Computed values

[HSE06-D3(BJ)//r²SCAN+rVV10 with a ωB97M-V cluster correction] Ge(001)-(2×1):H surface, apart from the reacting sites, reaction Sb(CH3)3(g) → Sb(CH3)2* + CH3* (dissociative adsorption) at the two atoms of one dimer (bare Ge and bare Ge), 2.56 nm² cell (remark: r2SCAN+rVV10 missed its lab check on barriers; one fragment hasn't reached its own site): forward reaction barrier from the adsorbed state = 1.74 eV, ETS − E(separated reactants) = 0.16 eV
[HSE06-D3(BJ)//r²SCAN+rVV10] α-cristobalite SiO₂(101) terminated by 4.9 non-geminal single silanol groups per nm², reaction O-Sb(OEt)2* → O-Sb(OH)(OEt)* + CH2=CH2 (alkene elimination; following O-H* + Sb(OEt)3 → O-Sb(OEt)2* + EtOH; the grafted Sb is bonded to one O of the surface), 1.63 nm² cell (remark: not checked against measurements): forward activation energy = 2.38 eV, backward barrier from the adsorbed products = 1.51 eV